WC predicts that ordered Ge₀.₈₇₅Si₀.₁₂₅C [P3m1] has a computed VBM–CBM gap of 0.0 eV.
MACE-MPA-0 (machine-learned potential) gives RbLaIrO4 [I4mm] a lowest optical phonon frequency at Γ (imaginary shown as negative) of -34.63 cm-1.